First-principles data

compound  symmetry  method  result
Bi3BO6  Pnma  r²SCAN  electron occupation of the 2p subshell per oxygen atom 5.0; mean energy of the filled oxygen 2p states measured from the valence band edge -3.26 eV
C₃H₅KN₂O₅  Pnnm, orthorhombic  r²SCAN+rVV10  electron occupation of the 2p subshell per nitrogen atom 4.0; mean energy of the filled nitrogen 2p states measured from the valence band edge -5.29 eV; electron occupation of the 1s subshell per hydrogen atom 0.4; mean energy of the filled hydrogen 1s states measured from the valence band edge -7.30 eV
Mo₂Ni₃Pt₄  C2/m, monoclinic  r²SCAN  electron occupation of the 4d subshell per molybdenum atom 5.2; mean energy of the filled molybdenum 4d states measured from the Fermi level -3.39 eV; electron occupation of the 3d subshell per nickel atom 8.8; mean energy of the filled nickel 3d states measured from the Fermi level -1.84 eV; electron occupation of the 5d subshell per platinum atom 8.9; mean energy of the filled platinum 5d states measured from the Fermi level -4.25 eV
ZnSc2O4  Fd-3m  r²SCAN  electron occupation of the 3d subshell per zinc atom 10; mean energy of the filled zinc 3d states measured from the valence band edge -4.11 eV; electron occupation of the 3d subshell per scandium atom 1.2; mean energy of the filled scandium 3d states measured from the valence band edge -2.29 eV; electron occupation of the 2p subshell per oxygen atom 5.1; mean energy of the filled oxygen 2p states measured from the valence band edge -1.89 eV
ZrTaTe₄  C2/m, monoclinic  r²SCAN+rVV10  electron occupation of the 4d subshell per zirconium atom 3.0; mean energy of the filled zirconium 4d states measured from the Fermi level -2.88 eV; electron occupation of the 5d subshell per tantalum atom 3.9; mean energy of the filled tantalum 5d states measured from the Fermi level -2.94 eV; electron occupation of the 5s subshell per tellurium atom 1.8; mean energy of the filled tellurium 5s states measured from the Fermi level -11.50 eV
Zr8Zn  I4/mmm  r²SCAN  electron occupation of the 4d subshell per zirconium atom 3.2; mean energy of the filled zirconium 4d states measured from the Fermi level -1.32 eV; electron occupation of the 3d subshell per zinc atom 9.9; mean energy of the filled zinc 3d states measured from the Fermi level -6.75 eV
Bi2RuO5  P21/c  r²SCAN  electron occupation of the 6s subshell per bismuth atom 1.7; mean energy of the filled bismuth 6s states measured from the valence band edge -9.78 eV; electron occupation of the 6p subshell per bismuth atom 1.4; mean energy of the filled bismuth 6p states measured from the valence band edge -4.99 eV; electron occupation of the 4d subshell per ruthenium atom 5.9; mean energy of the filled ruthenium 4d states measured from the valence band edge -3.75 eV
Heusler ScNi2Sn  Fm-3m  r²SCAN  electron occupation of the 5p subshell per tin atom 3.3; mean energy of the filled tin 5p states measured from the Fermi level -3.80 eV
Ti3CoNi2  P-3m1  r²SCAN  electron occupation of the 3d subshell per titanium atom 3.0; mean energy of the filled titanium 3d states measured from the Fermi level -2.18 eV; electron occupation of the 3d subshell per cobalt atom 7.8; mean energy of the filled cobalt 3d states measured from the Fermi level -2.64 eV; electron occupation of the 3d subshell per nickel atom 8.8; mean energy of the filled nickel 3d states measured from the Fermi level -2.59 eV
La₄Ag₂N  P2₁/m, monoclinic  r²SCAN  electron occupation of the 5d subshell per lanthanum atom 2.0; mean energy of the filled lanthanum 5d states measured from the Fermi level -1.69 eV; electron occupation of the 4f subshell per lanthanum atom 0.1; mean energy of the filled lanthanum 4f states measured from the Fermi level -2.08 eV; electron occupation of the 4d subshell per silver atom 9.7; mean energy of the filled silver 4d states measured from the Fermi level -5.17 eV
HfRh5As  P4/mmm  r²SCAN  electron occupation of the 5d subshell per hafnium atom 2.8; mean energy of the filled hafnium 5d states measured from the Fermi level -2.70 eV; electron occupation of the 4d subshell per rhodium atom 8.2; mean energy of the filled rhodium 4d states measured from the Fermi level -2.49 eV; electron occupation of the 4s subshell per arsenic atom 1.5; mean energy of the filled arsenic 4s states measured from the Fermi level -12.48 eV
Zr2RhPt3Si4  P-4m2  r²SCAN  electron occupation of the 3p subshell per silicon atom 2.9; mean energy of the filled silicon 3p states measured from the Fermi level -4.66 eV
RbBaCrF6  Imma  r²SCAN+U  electron occupation of the 4p subshell per rubidium atom 6.0; mean energy of the filled rubidium 4p states measured from the valence band edge -8.64 eV; electron occupation of the 5p subshell per barium atom 5.9; mean energy of the filled barium 5p states measured from the valence band edge -10.18 eV; electron occupation of the 3d subshell per chromium atom 3.9; mean energy of the filled chromium 3d states measured from the valence band edge -2.14 eV
Cs₂Cu₂HfSe₄  C222, orthorhombic  r²SCAN+rVV10  electron occupation of the 5p subshell per cesium atom 6.0; mean energy of the filled cesium 5p states measured from the valence band edge -8.60 eV; electron occupation of the 3d subshell per copper atom 9.8; mean energy of the filled copper 3d states measured from the valence band edge -1.54 eV; electron occupation of the 5d subshell per hafnium atom 3.0; electron occupation of the 4p subshell per selenium atom 4.8
Ti₄Ta₄W₃  C2/m, monoclinic  r²SCAN  electron occupation of the 3d subshell per titanium atom 2.9; mean energy of the filled titanium 3d states measured from the Fermi level -1.47 eV; electron occupation of the 5d subshell per tantalum atom 4.1; mean energy of the filled tantalum 5d states measured from the Fermi level -1.95 eV; electron occupation of the 5d subshell per tungsten atom 5.1; mean energy of the filled tungsten 5d states measured from the Fermi level -2.01 eV
ScIn  P4/mmm, tetragonal  r²SCAN  electron occupation of the 3d subshell per scandium atom 1.9; mean energy of the filled scandium 3d states measured from the Fermi level -1.44 eV; electron occupation of the 5s subshell per indium atom 1.1; mean energy of the filled indium 5s states measured from the Fermi level -5.93 eV; electron occupation of the 5p subshell per indium atom 2.5; mean energy of the filled indium 5p states measured from the Fermi level -2.56 eV
Pd₂AuSe₃  P-3m1, trigonal  r²SCAN  electron occupation of the 4d subshell per palladium atom 8.9; mean energy of the filled palladium 4d states measured from the Fermi level -3.14 eV; electron occupation of the 5d subshell per gold atom 9.7; mean energy of the filled gold 5d states measured from the Fermi level -3.33 eV; electron occupation of the 4p subshell per selenium atom 4.3; mean energy of the filled selenium 4p states measured from the Fermi level -3.20 eV
CaBr₂·4H₂O  P-1, triclinic  r²SCAN+rVV10  electron occupation of the 2p subshell per oxygen atom 5.0; mean energy of the filled oxygen 2p states measured from the valence band edge -4.42 eV; electron occupation of the 1s subshell per hydrogen atom 0.4; mean energy of the filled hydrogen 1s states measured from the valence band edge -7.12 eV; electron occupation of the 4p subshell per bromine atom 5.7; mean energy of the filled bromine 4p states measured from the valence band edge -0.76 eV
Ba₂GeSb₂  P2₁/c, monoclinic  r²SCAN+rVV10  electron occupation of the 5p subshell per barium atom 6.0; mean energy of the filled barium 5p states measured from the valence band edge -13.64 eV; electron occupation of the 4s subshell per germanium atom 1.5; mean energy of the filled germanium 4s states measured from the valence band edge -8.79 eV; electron occupation of the 4p subshell per germanium atom 2.9; electron occupation of the 5s subshell per antimony atom 1.7
Sr₃Pd₂Ga₃  Cmcm, orthorhombic  r²SCAN  electron occupation of the 4d subshell per palladium atom 9.4; mean energy of the filled palladium 4d states measured from the Fermi level -3.27 eV; electron occupation of the 4s subshell per gallium atom 1.5; mean energy of the filled gallium 4s states measured from the Fermi level -6.00 eV; electron occupation of the 4p subshell per gallium atom 2.5; mean energy of the filled gallium 4p states measured from the Fermi level -1.89 eV
Na₂Tl₃OsO₆  C2/m, monoclinic  r²SCAN  electron occupation of the 6s subshell per thallium atom 1.6; mean energy of the filled thallium 6s states measured from the Fermi level -4.76 eV; electron occupation of the 6p subshell per thallium atom 0.8; mean energy of the filled thallium 6p states measured from the Fermi level -4.52 eV; electron occupation of the 5d subshell per osmium atom 5.0; mean energy of the filled osmium 5d states measured from the Fermi level -5.78 eV
C₆H₁₀N₃O₆PZn  P-1, triclinic  r²SCAN+rVV10  electron occupation of the 2p subshell per oxygen atom 5.0; mean energy of the filled oxygen 2p states measured from the valence band edge -3.07 eV; electron occupation of the 2p subshell per nitrogen atom 3.8; mean energy of the filled nitrogen 2p states measured from the valence band edge -5.97 eV; electron occupation of the 1s subshell per hydrogen atom 0.6; mean energy of the filled hydrogen 1s states measured from the valence band edge -6.61 eV
Pd₈Sb₂Te  C2/m, monoclinic  r²SCAN  electron occupation of the 4d subshell per palladium atom 9.4; mean energy of the filled palladium 4d states measured from the Fermi level -3.02 eV; electron occupation of the 5s subshell per antimony atom 1.5; mean energy of the filled antimony 5s states measured from the Fermi level -10.55 eV; electron occupation of the 5p subshell per antimony atom 3.2; mean energy of the filled antimony 5p states measured from the Fermi level -4.62 eV
TaZn₁₆  Cmcm, orthorhombic  r²SCAN  electron occupation of the 5d subshell per tantalum atom 5.2; mean energy of the filled tantalum 5d states measured from the Fermi level -2.27 eV; electron occupation of the 3d subshell per zinc atom 10; mean energy of the filled zinc 3d states measured from the Fermi level -7.98 eV
Ca₂Sn₃O₈  C2/m, monoclinic  r²SCAN  electron occupation of the 5s subshell per tin atom 0.7; mean energy of the filled tin 5s states measured from the valence band edge -5.72 eV; electron occupation of the 5p subshell per tin atom 0.9; mean energy of the filled tin 5p states measured from the valence band edge -3.17 eV; electron occupation of the 2p subshell per oxygen atom 5.1; mean energy of the filled oxygen 2p states measured from the valence band edge -1.67 eV
LaYRh₂In₄  Amm2, orthorhombic  r²SCAN  electron occupation of the 5d subshell per lanthanum atom 2.2; mean energy of the filled lanthanum 5d states measured from the Fermi level -2.66 eV; electron occupation of the 4f subshell per lanthanum atom 0.2; mean energy of the filled lanthanum 4f states measured from the Fermi level -1.76 eV; electron occupation of the 4d subshell per yttrium atom 1.9; mean energy of the filled yttrium 4d states measured from the Fermi level -2.50 eV
SrCuGe  I4₁md, tetragonal  r²SCAN  electron occupation of the 3d subshell per copper atom 9.8; mean energy of the filled copper 3d states measured from the Fermi level -3.00 eV; electron occupation of the 4s subshell per germanium atom 1.7; mean energy of the filled germanium 4s states measured from the Fermi level -8.20 eV; electron occupation of the 4p subshell per germanium atom 3.8; mean energy of the filled germanium 4p states measured from the Fermi level -1.89 eV
SrPtZnSi₂  I-4m2, tetragonal  r²SCAN  electron occupation of the 5d subshell per platinum atom 9.1; mean energy of the filled platinum 5d states measured from the Fermi level -3.74 eV; electron occupation of the 3d subshell per zinc atom 9.9; mean energy of the filled zinc 3d states measured from the Fermi level -7.71 eV; electron occupation of the 3p subshell per silicon atom 3.4; mean energy of the filled silicon 3p states measured from the Fermi level -3.31 eV
SrCuCrSe₃  P2₁/m, monoclinic  r²SCAN  electron occupation of the 3d subshell per copper atom 9.8; mean energy of the filled copper 3d states measured from the valence band edge -2.40 eV; electron occupation of the 3d subshell per chromium atom 4.7; mean energy of the filled chromium 3d states measured from the valence band edge -2.93 eV; electron occupation of the 4p subshell per selenium atom 4.9; mean energy of the filled selenium 4p states measured from the valence band edge -3.53 eV
β′-LZP  -  r²SCAN  electron occupation of the 4d subshell per zirconium atom 1.7; mean energy of the filled zirconium 4d states measured from the valence band edge -3.89 eV; electron occupation of the 3p subshell per phosphorus atom 1.0; mean energy of the filled phosphorus 3p states measured from the valence band edge -5.04 eV; electron occupation of the 2p subshell per oxygen atom 5.0; mean energy of the filled oxygen 2p states measured from the valence band edge -2.70 eV
Eu₃InO₆  Cmc2₁, orthorhombic  r²SCAN  electron occupation of the 5p subshell per indium atom 0.7; mean energy of the filled indium 5p states measured from the valence band edge -3.27 eV; electron occupation of the 2p subshell per oxygen atom 4.8; mean energy of the filled oxygen 2p states measured from the valence band edge -2.33 eV
CaBi₂S₄  Pnma, orthorhombic  r²SCAN+rVV10  electron occupation of the 6s subshell per bismuth atom 2.0; mean energy of the filled bismuth 6s states measured from the valence band edge -9.98 eV; electron occupation of the 6p subshell per bismuth atom 2.2; electron occupation of the 3p subshell per sulfur atom 4.9; mean energy of the filled sulfur 3p states measured from the valence band edge -2.29 eV